{"formula": "IrO2", "sg": "No. 136", "case": "Ar_i migration, highest TS for 3D diffusion, Ar coordination: 3 Ir + 6 O, off-lattice host Ir", "xc": "DFT (r2SCAN)", "minimum Ar-Ir distance [angstrom]": 2.18, "minimum Ar-O distance [angstrom]": 2.20, "d(Ar–V_Ir) with the vacancy at the nearest ideal Ir site [angstrom]": 1.15, "Ar hop length [angstrom]": 1.71}